At the HSE06+D3 level, InSiTe3 [R-3] shows a formation enthalpy of -0.28 eV/atom.
At the r²SCAN level, MgTa6O16 [Pm] shows a formation enthalpy of -3.07 eV/atom.
At the r²SCAN level, KLaO [P4/nmm] shows a formation enthalpy of -2.00 eV/atom.
According to r2SCAN+rVV10, KB5C [P4mm] has a formation enthalpy of -0.20 eV/atom.